Crystal & Case & Functional & Remark & Result \\
\hline
HfO$_2$ in the tetragonal P42/nmc structure with Mg replacing 3.12% of the cations, charge-balanced by vacancies on 1.56% of the O sites & on a (111) polar-phase template at +3% epitaxial strain, in its own energetically favored orientation, one Hf$_{31}$MgO$_{63}$ quasirandom configuration & LDA & the same calculation in r2SCAN+rVV10 missed its lab check; the tetragonal cell is distorted, and is tetragonal only on average & mean static dielectric constant at fixed strain 31.3; out-of-plane static permittivity at fixed strain, fourfold axis about 55° from the film normal 22.4; smallest principal value of ε$_r$^S (static) 18.2; second-largest principal static permittivity at constant strain 25.0; maximum principal value of the clamped static dielectric tensor (constant strain) 50.8 \\
monoclinic P21/c Hf$_{0.5}$Zr$_{0.5}$O$_2$ with 12.5% cation-site Sm doping and 3.12% of O sites vacant for charge compensation & no applied stress, one SQS realization with cell contents Hf$_{14}$Zr$_{14}$Sm$_4$O$_{62}$ & r2SCAN+rVV10 & - & mean static dielectric constant at fixed strain 18.6; smallest principal value of ε$_r$^S (static) 15.9; second-largest principal static permittivity at constant strain 19.2; maximum principal value of the clamped static dielectric tensor (constant strain) 20.7 \\
tetragonal (P42/nmc) ZrO2 with Gd on 6.25% of the cation sites and compensating vacancies on 1.56% of the O sites & clamped to the polar phase's (111) plane at -1% biaxial strain, in its own lowest orientation, one quasi-random Zr30Gd2O63 cell & PBEsol & the same calculation in r2SCAN+rVV10 missed its lab check & mean static dielectric constant at fixed strain 44.6; out-of-plane static permittivity at fixed strain, fourfold axis about 55° from the film normal 51.3; smallest principal value of ε$_r$^S (static) 22.9; second-largest principal static permittivity at constant strain 45.1; maximum principal value of the clamped static dielectric tensor (constant strain) 65.7 \\
monoclinic (P21/c) HfO2 & clamped to the polar phase's (111) plane at -2% biaxial strain, in its own lowest orientation & r2SCAN & not checked against measurements; the monoclinic phase is strongly distorted & mean static dielectric constant at fixed strain 20.2; low-frequency clamped dielectric constant normal to the film, long axis at about 55° and twofold axis at about 55° to the normal, normal within its acute angle 19.5; average high-frequency dielectric constant ε$_∞$ 4.54; smallest principal value of ε$_r$^S (static) 14.5; second-largest principal static permittivity at constant strain 19.9; maximum principal value of the clamped static dielectric tensor (constant strain) 26.2 \\